{"formula": "InPSe2S2", "sg": "#5", "xc": "DD-r2SCANH with spin-orbit coupling", "theoretical VBM–CBM gap [eV]": 3.1}
{"formula": "alpha-molybdenum trioxide", "sg": "#62", "case": "temperature: 300", "xc": "r2SCAN+rVV10", "lattice contribution to the thermal conductivity at 300 K, maximized over direction (Boltzmann equation, r2SCAN functional) [W/m·K]": 11.95, "average lattice thermal conductivity κ_L at 300 K without isotope scattering (Boltzmann transport equation, r2SCAN) [W/m·K]": 8.01, "fractional four-phonon contribution to the inverse lifetime of heat-carrying phonons at 300 K from Boltzmann transport theory at the r2SCAN level [%]": 10.5, "phonon mean free path at 50% cumulative lattice thermal conductivity at 300 K (BTE, r2SCAN) [nm]": 14.1, "lattice thermal conductivity κ_a at 300 K from r2SCAN BTE calculations [W/m·K]": 9.49, "phonon thermal conductivity along b at 300 K from r²SCAN Boltzmann transport calculations [W/m·K]": 2.30}